Calculated properties

Compound  Symmetry  Method  Result
ScGeMoO₆  No. 102  r²SCAN+U  Sc 3d PDOS per atom integrated over occupied states 1.1; Sc 3d-band center vs. VBM (occupied states) -3.45 eV; Ge 4s PDOS per atom integrated over occupied states 0.6; Ge 4s-band center vs. VBM (occupied states) -8.08 eV; Ge 4p PDOS per atom integrated over occupied states 0.9; Ge 4p-band center vs. VBM (occupied states) -5.30 eV
Cu₈Ga₂Si  No. 12  r2SCAN meta-GGA  Si 3p PDOS per atom integrated over occupied states 3.4; occupied Si 3p band center relative to the Fermi level -4.50 eV
Ga₂BiSb  No. 122  r²SCAN+rVV10  Ga 4s PDOS per atom integrated over occupied states 1.2; occupied Ga 4s band center relative to the Fermi level -6.90 eV; Ga 4p PDOS per atom integrated over occupied states 2.0; Bi 6s PDOS per atom integrated over occupied states 1.6; occupied Bi 6s band center relative to the Fermi level -11.34 eV; Bi 6p PDOS per atom integrated over occupied states 3.2
Hf₂Cu₃  No. 139  r2SCAN meta-GGA  Hf 5d PDOS per atom integrated over occupied states 3.3; occupied Hf 5d band center relative to the Fermi level -2.34 eV; Cu 3d PDOS per atom integrated over occupied states 9.6; occupied Cu 3d band center relative to the Fermi level -3.49 eV
ZrTa₂Ga  No. 63  r2SCAN meta-GGA  Ga 4p PDOS per atom integrated over occupied states 2.5; occupied Ga 4p band center relative to the Fermi level -2.18 eV
YAg₆Ge₂  No. 123  r2SCAN meta-GGA  Y 4d PDOS per atom integrated over occupied states 2.1; occupied Y 4d band center relative to the Fermi level -2.53 eV; Ag 4d PDOS per atom integrated over occupied states 9.8; occupied Ag 4d band center relative to the Fermi level -4.92 eV; Ge 4s PDOS per atom integrated over occupied states 1.4; occupied Ge 4s band center relative to the Fermi level -9.05 eV
AgMnIrO₆  No. 163  r2SCAN meta-GGA  Ag 4d PDOS per atom integrated over occupied states 9.5; occupied Ag 4d band center relative to the Fermi level -2.79 eV; Mn 3d PDOS per atom integrated over occupied states 4.8; occupied Mn 3d band center relative to the Fermi level -3.76 eV; Ir 5d PDOS per atom integrated over occupied states 6.1; occupied Ir 5d band center relative to the Fermi level -5.29 eV
La4NiGa  P21/m  r2SCAN meta-GGA  Ga 4s PDOS per atom integrated over occupied states 1.2; occupied Ga 4s band center relative to the Fermi level -5.71 eV; Ga 4p PDOS per atom integrated over occupied states 2.2; occupied Ga 4p band center relative to the Fermi level -1.11 eV
Sc2Mg5In  Amm2  r2SCAN meta-GGA  Sc 3d PDOS per atom integrated over occupied states 2.2; occupied Sc 3d band center relative to the Fermi level -1.07 eV; In 5s PDOS per atom integrated over occupied states 1.5; occupied In 5s band center relative to the Fermi level -5.82 eV; In 5p PDOS per atom integrated over occupied states 3.4; occupied In 5p band center relative to the Fermi level -2.35 eV
Co₃Rh₄  No. 139  r2SCAN meta-GGA  Co 3d PDOS per atom integrated over occupied states 7.6; occupied Co 3d band center relative to the Fermi level -3.13 eV; Rh 4d PDOS per atom integrated over occupied states 8.3; occupied Rh 4d band center relative to the Fermi level -2.85 eV
Lu₂Zn₁₇  No. 166  r2SCAN meta-GGA  Lu 5d PDOS per atom integrated over occupied states 3.2; occupied Lu 5d band center relative to the Fermi level -2.36 eV; Lu 4f PDOS per atom integrated over occupied states 14; occupied Lu 4f band center relative to the Fermi level -5.31 eV; Zn 3d PDOS per atom integrated over occupied states 10; occupied Zn 3d band center relative to the Fermi level -7.86 eV
La₃AgSn  No. 12  r2SCAN meta-GGA  Sn 5s PDOS per atom integrated over occupied states 1.4; occupied Sn 5s band center relative to the Fermi level -7.14 eV; Sn 5p PDOS per atom integrated over occupied states 2.8; occupied Sn 5p band center relative to the Fermi level -1.86 eV
Na₆HfO₅  No. 107  r2SCAN meta-GGA  Hf 5d PDOS per atom integrated over occupied states 1.9; Hf 5d-band center vs. VBM (occupied states) -2.43 eV; O 2p PDOS per atom integrated over occupied states 5.2; O 2p-band center vs. VBM (occupied states) -1.48 eV
Mn2ZnN  R3m  r2SCAN meta-GGA  Mn 3d PDOS per atom integrated over occupied states 5.5; occupied Mn 3d band center relative to the Fermi level -3.27 eV; Zn 3d PDOS per atom integrated over occupied states 10; occupied Zn 3d band center relative to the Fermi level -7.51 eV; N 2p PDOS per atom integrated over occupied states 4.4; occupied N 2p band center relative to the Fermi level -5.57 eV
Sc₆As₃TeSe₂  No. 12  r2SCAN meta-GGA  Sc 3d PDOS per atom integrated over occupied states 1.9; occupied Sc 3d band center relative to the Fermi level -3.15 eV; As 4s PDOS per atom integrated over occupied states 1.6; occupied As 4s band center relative to the Fermi level -11.64 eV; As 4p PDOS per atom integrated over occupied states 4.1; occupied As 4p band center relative to the Fermi level -3.52 eV
Ag6AmF12  P-1  r2SCAN meta-GGA  F 2p PDOS per atom integrated over occupied states 5.6; F 2p-band center vs. VBM (occupied states) -4.12 eV
potassium hexafluoroplatinate (K₂PtF₆)  No. 164  r2SCAN meta-GGA  K 3p PDOS per atom integrated over occupied states 6.0; K 3p-band center vs. VBM (occupied states) -10.91 eV; Pt 5d PDOS per atom integrated over occupied states 7.4; Pt 5d-band center vs. VBM (occupied states) -3.16 eV; F 2p PDOS per atom integrated over occupied states 5.6; F 2p-band center vs. VBM (occupied states) -3.28 eV
CaPd₄Ga₂  No. 136  r2SCAN meta-GGA  Pd 4d PDOS per atom integrated over occupied states 9.3; occupied Pd 4d band center relative to the Fermi level -3.02 eV; Ga 4s PDOS per atom integrated over occupied states 1.3; occupied Ga 4s band center relative to the Fermi level -6.74 eV; Ga 4p PDOS per atom integrated over occupied states 2.2; occupied Ga 4p band center relative to the Fermi level -3.15 eV
RbBeSnBr₅  No. 15  r²SCAN+rVV10  Rb 4p PDOS per atom integrated over occupied states 6.0; Rb 4p-band center vs. VBM (occupied states) -10.33 eV; Sn 5s PDOS per atom integrated over occupied states 1.9; Sn 5s-band center vs. VBM (occupied states) -5.23 eV; Sn 5p PDOS per atom integrated over occupied states 1.4; Br 4p PDOS per atom integrated over occupied states 5.4
Fe₆Ga₂C  No. 123  r2SCAN meta-GGA  C 2p PDOS per atom integrated over occupied states 3.6; occupied C 2p band center relative to the Fermi level -5.15 eV
full-Heusler Co₂ZrGa  -  r2SCAN meta-GGA  Ga 4p PDOS per atom integrated over occupied states 2.6; occupied Ga 4p band center relative to the Fermi level -3.40 eV
CsScAmSe5  Cmcm  r²SCAN+rVV10  Cs 5p PDOS per atom integrated over occupied states 6.0; occupied Cs 5p band center relative to the Fermi level -8.20 eV; Sc 3d PDOS per atom integrated over occupied states 1.6; Am 6d PDOS per atom integrated over occupied states 2.2; Am 5f PDOS per atom integrated over occupied states 6.3; occupied Am 5f band center relative to the Fermi level -1.08 eV
K4Cu3F10  I4/mmm  r²SCAN+U  K 3p PDOS per atom integrated over occupied states 6.0; K 3p-band center vs. VBM (occupied states) -11.69 eV; Cu 3d PDOS per atom integrated over occupied states 9.1; Cu 3d-band center vs. VBM (occupied states) -3.78 eV; F 2p PDOS per atom integrated over occupied states 5.8; F 2p-band center vs. VBM (occupied states) -3.48 eV
Mg₅Zn₃  No. 139  r2SCAN meta-GGA  Zn 3d PDOS per atom integrated over occupied states 10; occupied Zn 3d band center relative to the Fermi level -7.61 eV